DFT results

Formula; Symmetry; System; Method; Remark; Result
gas-phase dissociation Hf(NHMe)(OMe)3⁻ → Hf(NHMe)(OMe)2⁻ + OCH3; -; -; ωB97M-V//ωB97X-D3(BJ); "not checked against measurements; the ion is at best metastable"; dissociation energy at 0 K 4.20 eV
O_i defect in amorphous In-Ga-Zn oxide, cation ratio In:Ga:Zn = 5:1:3; -; at a site where it rests at charge 0 as a peroxide ion, with O bonded to Zn at 2.02 Å, Zn at 2.03 Å, In at 2.40 Å, and O bonded to In at 2.13 Å, In at 2.14 Å, Fermi level at the conduction band minimum, against ½O2; DD-PBE0; "a learned potential made the glass; not checked against measurements, and a related check on crystals missed; one site in one model"; formation energy (charge 0) 0.88 eV
short-circuited Mo(110)/Pca2_1-Hf0.5Zr0.5O2(001)/Mo(110) heterostructure; -; 8 cation monolayers of ordered alloy, misfit taken up by straining the bcc Mo, abrupt interfaces, no domain walls, 1/2 ML of O added at the top interface (ML = one per outermost cation), downward polarization referred to cubic fluorite; RPBE on r2SCAN+rVV10 geometries; not checked against measurements; shift of the top interface's electron barrier from the stoichiometric interface's -0.20 eV
insertion SiH2I2(g) + SiCl2(g) → SiH2ISiCl2I(g); -; -; r2SCAN-D4//ωB97X-D3(BJ); -; reaction enthalpy at 298 K -158.1 kJ/mol
α-quartz silica; -; (V_O–V_Si) defect complex, spin-polarized, total moment 1 μB at charge state +1 and 0 μB at charge state 0; r²SCAN; "one charge is never the lowest (negative U); such energies were too low in their lab check"; "vertical emission energy if radiative (electron capture at charge +1) 4.30 eV; vertical photoionization energy (hole release from charge +1) 2.31 eV"
amorphous In-Zn-O with In:Zn = 2:1; -; In atom (bonded to 6 O at 2.11 to 2.27 Å), quenched, defect-free, sample ID 1; r²SCAN; "such values missed their lab check, which had only other elements; a learned potential made the glass"; "quadrupole coupling C_Q of ¹¹⁵In 191 MHz; field-gradient asymmetry η 0.58"
the gas-phase dissociative ionization e⁻ + MgCl(NCO) → Mg(NCO)⁺ + Cl + 2 e⁻; -; -; ωB97M-V//ωB97X-D3(BJ); not checked against measurements; thermochemical threshold energy at 0 K 12.51 eV
the reaction SiH3SiH2* → SiH3* + SiH2* on Si/Ti-terminated C54-TiSi2(131) (axes a < b < c); -; -; r2SCAN+rVV10//rev-vdW-DF2; "the same calculation in rev-vdW-DF2 missed its lab check; an adsorbate has partly split"; activation barrier from the adsorbed reactant 0.07 eV
wurtzite GaN co-doped with Zn (8.33% of cation sites) and Zr (8.33% of cation sites); -; unstressed, one Ga40Zn4Zr4N48 SQS, +P to −P along the lowest unconstrained path located, 48 f.u. switched; r²SCAN; not checked against measurements; switching barrier 101.0 meV per formula unit
CF4* on Mo(110); -; -; detailed balance with unit sticking on rev-vdW-DF2; this method missed its lab check on binding energies; "log10 of the desorption rate constant in s⁻¹ (200 °C) 13.6; log10 of the desorption rate constant in s⁻¹ (300 °C) 13.6; log10 of the desorption rate constant in s⁻¹ (400 °C) 13.6"
wurtzite AlN with zirconium substituted on 6.25% of cation sites and a compensating cation-vacancy concentration of 2.08% of cation sites; -; (0001)-oriented film at +3% biaxial strain, single Al44Zr3N48 special quasirandom structure; r²SCAN; not checked against measurements; longitudinal sound speed along c at open circuit 9.52 km/s
gaseous V(iPr)Cl3; -; name: trichloro(isopropyl)vanadium; ωB97X-D3(BJ); -; "Hirshfeld charge on the V atom 0.35 e; Hirshfeld charge on the isopropyl ligand 0.07 e; least positive Hirshfeld charge on one Cl atom -0.15 e; most positive Hirshfeld charge on one Cl atom -0.12 e; Hirshfeld spin population on the V atom 1.00; Hirshfeld spin population on the isopropyl ligand -0.07"
P segregant at the O-terminated Ir(111)/SiO2(0001) coincidence interface (SiO2 as α-quartz); -; ground-state interstitial site, one solute per 0.83 nm² of interface, 13:4 surface-cell match, rotation angle 13.9°, SiO2 under -0.4% and -0.4% in-plane strain; r²SCAN; "not checked against measurements; an idealized interface, with no sites tried inside the SiO2; the partner has distorted"; segregation energy from a substitutional site in bulk Ir (negative if bound) -3.92 eV
CaSi(110)-Si (CrB prototype), flat clean surface; -; cut leaving the top layer 0.57 Å over a (Si) layer, smallest surface repeat unit; LAK + Boltzmann transport; the same calculation in r2SCAN missed its lab check on pure metals; "diffuseness 1 - p of electron scattering (share of drift momentum lost, 0 if specular) 0.466; added resistivity times thickness per surface of a thick film (averaged over current directions) 36.17 μΩ cm nm; added resistivity times thickness per surface of a thick film (current along [001]) 4.54 μΩ cm nm; added resistivity times thickness per surface of a thick film (current along [1-10]) 67.78 μΩ cm nm; diffuseness 1 - p of electron scattering (share of drift momentum lost, 0 if specular) (before relaxation) 0.486; added resistivity times thickness per surface of a thick film (if it were fully diffuse) 77.69 μΩ cm nm"
an isolated pair of neutral N and Cr atoms; -; lowest electronic state found, head-on collision, by centre-of-mass energy; scalar-relativistic CCSD(T); not checked against measurements; "distance of closest approach (at 1000 eV) 0.3501 Å; distance of closest approach (at 3000 eV) 0.2166 Å"
Si-N bond breaking by HF2⁻(aq) in SiBN modeled as a Si(NH2)3-NHBH2 cluster; -; 1 M etchant, 3 more waters treated explicitly, associative channel; LC-ωPBE-D3(BJ)/SMD//B3LYP-D4; "this method missed its lab check; probably overstates the barrier, as another protonated group would leave first; a lower path may exist; ωB97M-V's Si-N barriers are far below those from measured etch rates"; "Gibbs energy barrier at 25 °C (largest rise from the reactants or any minimum reached first) 94.7 kJ/mol; log10 of the Eyring rate per bond in s⁻¹ (25 °C, 1 mol/L of etchant) -3.8"
β-Si3N4(0001) surface with OH and NH densities of 6.0 and 6.0 nm⁻², respectively; -; reaction O-H* + Hf(MeCp)2Me2 → O-Hf(MeCp)Me2* + MeCpH (Hf(MeCp)2Me2 = dimethylbis(methylcyclopentadienyl)hafnium), surface cell area 1.50 nm², p = 10 Pa; transition-state theory on ωB97M-V//r2SCAN+rVV10; "r2SCAN+rVV10 missed its lab check on sticking probabilities; a lower path may exist; the slab has a lower form; with estimated vibrations"; "log10 of the net rate per site in s⁻¹, ignoring competing reactions (150 °C) -13.6; log10 of the net rate per site in s⁻¹, ignoring competing reactions (250 °C) -11.4; log10 of the net rate per site in s⁻¹, ignoring competing reactions (350 °C) -9.8; log10 of the net rate per site in s⁻¹, ignoring competing reactions (450 °C) -8.7"
SiH3N(C(CH3)(NCH3))(CH3) on Cu(111); -; -; RPBE//rev-vdW-DF2; "the same calculation in rev-vdW-DF2 missed its lab check; some starts fell apart, so it may be short-lived"; "adsorption energy (negative if bound) 0.81 eV; formation energy (against CH4(g), NH3(g), SiH4(g) and H2(g)) 6.08 eV"
initially bare diamond(100), with symmetric dimers (2×1), after adsorbing 11.9 H per nm²; -; 1.01 nm² cell; r2SCAN+rVV10; r2SCAN+rVV10's magnetism here may be an artefact; "mean Bader charge before the modification (surface C bonded to 1 H of the added atoms) -0.04 e; mean Bader charge after the modification (surface C bonded to 1 H of the added atoms) 0.02 e; mean length of the intact back bonds to C before the modification (surface C bonded to 1 H of the added atoms) 1.469 Å; mean length of the intact back bonds to C after the modification (surface C bonded to 1 H of the added atoms) 1.563 Å"
isolated neutral Fe–Tl diatomic system; -; classical trajectories on the repulsive branch of the lowest potential curve found, at the stated c.m. energy; scalar-relativistic MP2; "not checked against measurements; less sure, as one determinant describes the pair poorly"; "momentum-transfer cross section (at 100 eV) 4.76 Å²; momentum-transfer cross section (at 300 eV) 2.96 Å²"
amorphous InGaZnO4 with 6.9 OH per 100 Å² of surface; -; reaction O-H* + MoO2Cl2 → O-MoOCl2(OH)*, surface cell area 1.16 nm², p = 10 Pa; transition-state theory on rev-vdW-DF2//r2SCAN+rVV10; "this method missed its lab check on sticking probabilities; a lower path may exist; one patch of a glass that a learned potential made; the adsorbed molecule has a nearly broken bond; the product can fall back, so it assumes a further step that takes 1 s; the slab has a lower form; with estimated vibrations"; "log10 of the net rate per site in s⁻¹, ignoring competing reactions (150 °C) -1.4; log10 of the net rate per site in s⁻¹, ignoring competing reactions (250 °C) -1.5; log10 of the net rate per site in s⁻¹, ignoring competing reactions (350 °C) -3.3; log10 of the net rate per site in s⁻¹, ignoring competing reactions (450 °C) -4.6"
wurtzite ZnO; P63mc; K on Zn's site; r²SCAN; -; "distance from the K atom to its nearest neighbour, O (charge 0) 2.40 Å; displacement of the K atom from the lattice site (charge 0) 0.13 Å"
reaction [In(HSO4)(H2O)5]²⁺ ⇌ [In(SO4)(H2O)5]⁺ + H⁺ in aqueous solution; -; ligand, in any protonation state: sulfate; LC-ωPBE-D3(BJ)/SMD//B3LYP-D4 with no outer waters and a literature proton hydration energy; "the same calculation in ωB97M-V/SMD missed its lab check; the method's mean absolute error on like measurements is 4.1 log units"; pKa at 25 °C -6.9
CHCHCHCH* dissociation into CHCHCH* and CH* on the Al-terminated θ-CuAl2(001) surface; -; -; optB88-vdW//rev-vdW-DF2; the same calculation in rev-vdW-DF2 missed its lab check; activation barrier from the adsorbed reactant 1.09 eV